Simulation summary

| Compound | System | Functional | Remark | Result |
|---|---|---|---|---|
| atomic H adsorbed on diamond(100)-(2×1), with one H on each dimer atom | 0.99/nm² coverage | RPBE-D3//r2SCAN+rVV10 | not checked against measurements | Ead (negative values indicate attraction to the surface) -0.05 eV; adsorption energy relative to ½ H₂ 2.24 eV |
| MoO₂Cl₂ on the (110) surface of molybdenum precovered with 7.1 CH₃ species per nm² | simulation cell of 1.12 nm² in the surface plane | RPBE//rev-vdW-DF2 | the same calculation in rev-vdW-DF2 missed its lab check on clean surfaces | adsorption energy, with more negative values meaning stronger binding -0.12 eV |
| (CH3)3CNH2 adsorbed on Ni(111) | - | rev-vdW-DF2 | this method missed its lab check | adsorption energy, with more negative values meaning stronger binding -1.24 eV; reaction energy to form it from the gases CH₄, NH₃ and H₂ 1.36 eV |
| HNMe2 adsorbed on Si(100)-(2×1), with one Cl on each dimer atom | molecular adsorption, coverage 0.85 nm⁻² | rev-vdW-DF2//r2SCAN+rVV10 | not checked against measurements | Ead (negative values indicate attraction to the surface) -0.24 eV |
| N-precovered Ru(0001) (5.9 N per nm²) with adsorbed NH₃ | simulation cell of 1.02 nm² in the surface plane | rev-vdW-DF2 | this method missed its lab check on clean surfaces | adsorption energy, with more negative values meaning stronger binding -1.55 eV; coverage-induced change in adsorption energy from the clean surface (positive if weaker) -0.36 eV |
| HN(CH₃)₂ on Ir(111) | - | r2SCAN+rVV10//rev-vdW-DF2 | the same calculation in rev-vdW-DF2 missed its lab check | adsorption energy, with more negative values meaning stronger binding -1.81 eV; reaction energy to form it from the gases CH₄, NH₃ and H₂ 0.30 eV |
| Si(nPr)(OMe)3 adsorbed on amorphous SiO2 with 2.1 OSiMe3 and 2.1 OH per nm² | molecular adsorption, coverage 0.69 nm⁻² | RPBE-D3//r2SCAN+rVV10 | not checked against measurements; one small patch, and a learned potential made the glass; the surface is metastable, as it has a lower form | Ead (negative values indicate attraction to the surface) -0.72 eV |
| atomic N adsorbed on a free monolayer of h-BN | coverage 0.74 per nm² | ωB97M-V//r2SCAN+rVV10 | not checked against measurements | Ead (negative values indicate attraction to the surface) -0.08 eV; adsorption energy relative to ½ N₂ 4.92 eV |
| HCHO adsorbed on the Si-terminated TaSi₂(101̄2) surface | - | r2SCAN+rVV10//rev-vdW-DF2 | the same calculation in rev-vdW-DF2 missed its lab check; the surface itself rearranges | adsorption energy, with more negative values meaning stronger binding -2.19 eV; reaction energy to form it from the gases CH₄, H₂O and H₂ 0.42 eV |
| SiH₄ on Cl- and NH-terminated β-Si₃N₄(0001) (6.0 and 6.0 per nm², respectively) | molecular adsorption, coverage 0.67 nm⁻² | RPA+rSE@PBEsol//r2SCAN+rVV10 | not checked against measurements | Ead (negative values indicate attraction to the surface) -0.14 eV |
| AlMe3 adsorbed on GaN(0001), with three F for every four top Ga atoms | coverage 0.95 per nm², intact | HSE06-D3//r2SCAN+rVV10 | not checked against measurements; the slab has an unscreened polarization field; counts from the monomer, though the vapour can be largely dimers; at best metastable, as a reacted form is lower in r2SCAN+rVV10; a bond of the surface opens | Ead (negative values indicate attraction to the surface) -3.67 eV |
| Al(C₂H₅)₂Br adsorbed on the Al-terminated Al₃Ta(110) surface | - | r2SCAN+rVV10//rev-vdW-DF2 | the same calculation in rev-vdW-DF2 missed its lab check; some starts fell apart, so it may be short-lived | adsorption energy, with more negative values meaning stronger binding -1.89 eV; E_f (vs. Al(s), HBr(g), CH₄(g), H₂(g)) 0.11 eV |
| CH2 adsorbed on fluorinated monoclinic HfO2(-111), with 18.3 F per nm² | coverage 0.76 per nm², intact | HSE06-D3//r2SCAN+rVV10 | not checked against measurements; the surface is metastable, as it has a lower form; a bond of the surface opens | Ead (negative values indicate attraction to the surface) -2.15 eV |
| GaEt3 adsorbed on hydroxylated anatase TiO2(001), with 4.7 terminal OH per nm² | coverage 0.78 per nm², intact | HSE06-D3//r2SCAN+rVV10 | not checked against measurements; the real surface's reconstruction is left out | Ead (negative values indicate attraction to the surface) -1.15 eV |
| benzotriazole adsorbed on fluorinated α-Al2O3(0001), with 15.3 bridging F per nm² | molecular adsorption, coverage 0.73 nm⁻² | rev-vdW-DF2//r2SCAN+rVV10 | not checked against measurements | Ead (negative values indicate attraction to the surface) -0.46 eV |
| SiMe3Cl adsorbed on fluorinated wurtzite ZnO(10-10), with 11.9 F per nm² | molecular adsorption, coverage 0.75 nm⁻² | ωB97M-V//r2SCAN+rVV10 | not checked against measurements; the surface is metastable, as it has a lower form; at best metastable, as a reacted form is lower in r2SCAN+rVV10; a bond of the surface opens | Ead (negative values indicate attraction to the surface) -0.73 eV |